compound  case  functional  result
gaseous PdI2  name: palladium diiodide  ωB97M-V//ωB97X-D3(BJ)  proportion of I 5p character in the vertically ionised molecular orbital 81 %; proportion of Pd 4d character in the vertically ionised molecular orbital 18 %; root-mean-square (RMS) radius of the orbital from which the electron is removed in vertical ionization 1.9 Å
gaseous CBr2I2  name: dibromodiiodomethane  ωB97M-V//ωB97X-D3(BJ)  proportion of I 5p character in the vertically ionised molecular orbital 96 %; proportion of Br 4p character in the vertically ionised molecular orbital 4 %; root-mean-square (RMS) radius of the orbital from which the electron is removed in vertical ionization 2.3 Å
gaseous RhI(CO)3  name: tricarbonyliodorhodium  ωB97M-V//ωB97X-D3(BJ)  proportion of I 5p character in the vertically ionised molecular orbital 83 %; proportion of Rh 4d character in the vertically ionised molecular orbital 10 %; root-mean-square (RMS) radius of the orbital from which the electron is removed in vertical ionization 1.9 Å
gaseous GaMe2I  name: iododimethylgallium  ωB97M-V//ωB97X-D3(BJ)  proportion of I 5p character in the vertically ionised molecular orbital 86 %; proportion of C 2p character in the vertically ionised molecular orbital 11 %; root-mean-square (RMS) radius of the orbital from which the electron is removed in vertical ionization 1.9 Å
gaseous InI  name: indium monoiodide  ωB97M-V//ωB97X-D3(BJ)  proportion of I 5p character in the vertically ionised molecular orbital 53 %; proportion of In 5s character in the vertically ionised molecular orbital 30 %; proportion of In 5p character in the vertically ionised molecular orbital 14 %; root-mean-square (RMS) radius of the orbital from which the electron is removed in vertical ionization 2.3 Å
gaseous SiH3I  name: iodosilane  ωB97M-V//ωB97X-D3(BJ)  proportion of I 5p character in the vertically ionised molecular orbital 93 %; proportion of H 1s character in the vertically ionised molecular orbital 7 %; root-mean-square (RMS) radius of the orbital from which the electron is removed in vertical ionization 1.6 Å
gaseous HI  name: hydrogen iodide  ωB97M-V//ωB97X-D3(BJ)  proportion of I 5p character in the vertically ionised molecular orbital 100 %; root-mean-square (RMS) radius of the orbital from which the electron is removed in vertical ionization 1.4 Å
gaseous GaMeI2  name: diiodo(methyl)gallium  ωB97M-V//ωB97X-D3(BJ)  proportion of I 5p character in the vertically ionised molecular orbital 98 %; root-mean-square (RMS) radius of the orbital from which the electron is removed in vertical ionization 2.2 Å
gaseous SiBr2I2  name: dibromodiiodosilane  ωB97M-V//ωB97X-D3(BJ)  proportion of I 5p character in the vertically ionised molecular orbital 96 %; root-mean-square (RMS) radius of the orbital from which the electron is removed in vertical ionization 2.5 Å
gaseous CFBr2I  name: dibromofluoroiodomethane  ωB97M-V//ωB97X-D3(BJ)  proportion of I 5p character in the vertically ionised molecular orbital 80 %; proportion of Br 4p character in the vertically ionised molecular orbital 20 %; root-mean-square (RMS) radius of the orbital from which the electron is removed in vertical ionization 2.0 Å
gaseous TeI3  name: tellurium triiodide  ωB97M-V//ωB97X-D3(BJ)  proportion of I 5p character in the vertically ionised molecular orbital 58 %; proportion of Te 5p character in the vertically ionised molecular orbital 36 %; proportion of Te 5s character in the vertically ionised molecular orbital 4 %; root-mean-square (RMS) radius of the orbital from which the electron is removed in vertical ionization 2.6 Å
gaseous AlH2I  name: dihydridoiodoaluminium  ωB97M-V//ωB97X-D3(BJ)  proportion of I 5p character in the vertically ionised molecular orbital 88 %; proportion of H 1s character in the vertically ionised molecular orbital 11 %; root-mean-square (RMS) radius of the orbital from which the electron is removed in vertical ionization 1.8 Å
gaseous AlBrI2  name: bromodiiodoaluminium  ωB97M-V//ωB97X-D3(BJ)  proportion of I 5p character in the vertically ionised molecular orbital 95 %; proportion of Br 4p character in the vertically ionised molecular orbital 4 %; root-mean-square (RMS) radius of the orbital from which the electron is removed in vertical ionization 2.6 Å
gaseous PtI3  name: platinum triiodide  ωB97M-V//ωB97X-D3(BJ)  proportion of I 5p character in the vertically ionised molecular orbital 76 %; proportion of Pt 5d character in the vertically ionised molecular orbital 24 %; root-mean-square (RMS) radius of the orbital from which the electron is removed in vertical ionization 2.1 Å
gaseous GeCl3I  name: trichloroiodogermane  ωB97M-V//ωB97X-D3(BJ)  proportion of I 5p character in the vertically ionised molecular orbital 92 %; proportion of Cl 3p character in the vertically ionised molecular orbital 6 %; root-mean-square (RMS) radius of the orbital from which the electron is removed in vertical ionization 1.7 Å
gaseous SiI4  name: silicon tetraiodide  ωB97M-V//ωB97X-D3(BJ)  proportion of I 5p character in the vertically ionised molecular orbital 100 %; root-mean-square (RMS) radius of the orbital from which the electron is removed in vertical ionization 2.6 Å
gaseous SiMeI  name: iodo(methyl)silicon  ωB97M-V//ωB97X-D3(BJ)  proportion of I 5p character in the vertically ionised molecular orbital 31 %; proportion of Si 3p character in the vertically ionised molecular orbital 31 %; proportion of Si 3s character in the vertically ionised molecular orbital 21 %; proportion of C 2p character in the vertically ionised molecular orbital 10 %; root-mean-square (RMS) radius of the orbital from which the electron is removed in vertical ionization 2.0 Å
gaseous SiF3I  name: trifluoroiodosilane  ωB97M-V//ωB97X-D3(BJ)  proportion of I 5p character in the vertically ionised molecular orbital 94 %; root-mean-square (RMS) radius of the orbital from which the electron is removed in vertical ionization 1.5 Å
gaseous AlI3  name: aluminium triiodide  ωB97M-V//ωB97X-D3(BJ)  proportion of I 5p character in the vertically ionised molecular orbital 100 %; root-mean-square (RMS) radius of the orbital from which the electron is removed in vertical ionization 2.8 Å
gaseous GeHI2  name: diiodogermyl radical  ωB97M-V//ωB97X-D3(BJ)  proportion of I 5p character in the vertically ionised molecular orbital 40 %; proportion of Ge 4p character in the vertically ionised molecular orbital 37 %; proportion of Ge 4s character in the vertically ionised molecular orbital 14 %; proportion of H 1s character in the vertically ionised molecular orbital 6 %; root-mean-square (RMS) radius of the orbital from which the electron is removed in vertical ionization 2.2 Å
gaseous SiH2FI  name: fluoroiodosilane  ωB97M-V//ωB97X-D3(BJ)  proportion of I 5p character in the vertically ionised molecular orbital 92 %; proportion of H 1s character in the vertically ionised molecular orbital 7 %; root-mean-square (RMS) radius of the orbital from which the electron is removed in vertical ionization 1.6 Å
gaseous GeH3I  name: iodogermane  ωB97M-V//ωB97X-D3(BJ)  proportion of I 5p character in the vertically ionised molecular orbital 94 %; proportion of H 1s character in the vertically ionised molecular orbital 6 %; root-mean-square (RMS) radius of the orbital from which the electron is removed in vertical ionization 1.6 Å
gaseous SiClBrI2  name: bromochlorodiiodosilane  ωB97M-V//ωB97X-D3(BJ)  proportion of I 5p character in the vertically ionised molecular orbital 97 %; root-mean-square (RMS) radius of the orbital from which the electron is removed in vertical ionization 2.5 Å
gaseous ZrCl3I  name: trichloroiodozirconium  ωB97M-V//ωB97X-D3(BJ)  proportion of I 5p character in the vertically ionised molecular orbital 87 %; proportion of Cl 3p character in the vertically ionised molecular orbital 7 %; proportion of Zr 4d character in the vertically ionised molecular orbital 5 %; root-mean-square (RMS) radius of the orbital from which the electron is removed in vertical ionization 1.8 Å